DFT results

[r2SCAN+rVV10] triclinic Al2Ga2S7Sr (P-1): ΔE_mix vs. C2/c SrGa4S7 and C2/c SrAl4S7 = 2.079 meV atom⁻¹
[DFT-r2SCAN] rhombohedral CdLi2MgN2 (R3m), constrained to the Li2MgZnN2 lattice: mean NN distance = 2.054 Å, average distance from the Cd site to its 10 nearest neighbors = 2.361 Å
[DFT-r2SCAN] tetragonal Nb2PSi (P4mm): atomic volume = 16 Å³/atom
[DFT-PBEsol] rhombohedral Cd5SSe2Te2 (R3m): softest optical mode frequency at q = 0 (negative if unstable) = 36.75 cm-1